First-principles data

PBEsol ΔSCF on r²SCAN+rVV10 geometries predicts that a surface N atom (bonded to 2 H and Si, and to Al of the adsorbate; donating 2 H bonds to N; 0.1 Å below the adsorbate-free surface's top heavy atom) beside intact adsorbed AlCl3 on β-Si3N4(0001) with 6.0 NH2 and 6.0 NH per nm² (coverage 0.67 per nm²) (remark: its lab check passed, but had no case like this) has a binding energy E_b of the nitrogen 1s level with respect to the vacuum level of the surface without adsorbates (calibrated to one measured line) of 402.97 eV and a N 1s binding energy shift relative to the substrate peak of 2.41 eV.

PBEsol ΔSCF on r²SCAN+rVV10 geometries gives an N atom (in C8H21HfN2O; bonded to 2 C and Hf; one of 2 alike) of the adsorbed product of the step O-Hf(NEt2)3* + H2O → O-Hf(NEt2)2(OH)* + HNEt2 (earlier: Hf(NEt2)4 binds at O-H and loses NEt2 as HNEt2) on (101) surface of α-cristobalite SiO₂ with a single-silanol density of 4.9 nm⁻² (adsorbed at a surface density of 0.61 × 10¹⁴ per cm²) (remark: its lab check passed, but had no case like this; the product may have lower forms) a binding energy E_b of the nitrogen 1s level with respect to the vacuum level of the surface without adsorbates (calibrated to one measured line) of 402.76 eV.